First-principles data

Task: estimate the r2SCAN+rVV10 result for an uncharged 180° domain wall in an SnS-type monolayer of PbSnSe2 (Sn and Se above, Pb and Se below) (started on a row with a lower metal, two walls per 10 cells) (remark: not checked against measurements; the wall may be at a saddle, and functionals differ widely).
Answer: wall energy (negative if stripes are preferred) 15.22 meV/Å, wall width (from the steepest gradient between rows) 9.6 Å and peak polar displacement between the walls as a share of the uniform layer's 0.96

Task: estimate the r2SCAN+rVV10 result for an uncharged 180° domain wall in an SnS-type monolayer of PbGeS2 (Ge and S above, Pb and S below) (started between two rows, two walls per 6 cells) (remark: not checked against measurements; the wall may be at a saddle, and functionals differ widely).
Answer: wall energy (negative if stripes are preferred) 70.61 meV/Å and peak polar displacement between the walls as a share of the uniform layer's 1.03

Q: What does DFT (LDA) give for an uncharged 180° domain wall in an SnS-type monolayer of PbGeTe2 (Ge and Te above, Pb and Te below) (started on a row with an upper metal, two walls per 6 cells) (remark: not checked against measurements; the wall may be at a saddle, and functionals differ widely)?
A: The wall energy (negative if stripes are preferred) is 24.76 meV/Å and the peak polar displacement between the walls as a share of the uniform layer's is 0.91.

Task: estimate the DFT (LDA) result for an uncharged 180° domain wall in an SnS-type monolayer of PbSnS2 (Sn and S above, Pb and S below) (started between two rows, two walls per 10 cells) (remark: not checked against measurements; the walls overlap; the wall may be at a saddle, and functionals differ widely).
Answer: wall energy (negative if stripes are preferred) 1.61 meV/Å and peak polar displacement between the walls as a share of the uniform layer's 0.37

Task: estimate the r2SCAN+rVV10 result for an uncharged 180° wall between polar domains in SnS-structured monolayer GeTe (wall seeded between two rows, two walls per 6 cells) (remark: not checked against measurements; the wall may be at a saddle, and functionals differ widely).
Answer: wall energy (negative if stripes are preferred) 75.53 meV/Å and peak polar displacement between the walls as a share of the uniform layer's 0.69